Simulation summary

Zr(PO$_4$)F [C2/c, monoclinic], electron trapped by its own lattice distortion
functional: r2SCAN meta-GGA
E$_{ST}$: 0.76 eV
level position below the CBM: 1.91 eV
lattice deformation energy: 1.15 eV
hopping activation energy E$_a$: 0.26 eV

γ-Bi$_2$WO$_6$, Bi-site Sn, Wyckoff site 4a, x = 0.02, y = 0.08, z = 0
functional: r2SCAN with HSE06 band edges
emission linewidth at 300 K for hole capture by the -1 charge state: 0.61 eV

CdBeTe2 [I-42d], (101) surface, ending in half a plane of Te over Cd, from the bulk band edges
functional: r2SCAN+rVV10
ionization energy: 5.05 eV

CoP$_3$ skutterudite, P-site Ge, at the chemical potential limit most favorable to the defect
functional: r2SCAN with HSE06 band edges
defect formation energy ΔH$_D$,q (q = 0, E$_F$ = E$_V$): 0.07 eV
defect formation energy ΔH$_D$,q (q = -1, E$_F$ = E$_V$): 0.08 eV